SiH3(NMe2) adsorbed on bare InAs(110), coverage 0.64 per nm², intact | r2SCAN+rVV10 | shortest bond from adsorbate N to surface In 2.41 Å | largest change in silicon-nitrogen bond length on adsorption 0.075 Å | largest change in carbon-nitrogen bond length on adsorption 0.026 Å | largest change in silicon-hydrogen bond length on adsorption -0.013 Å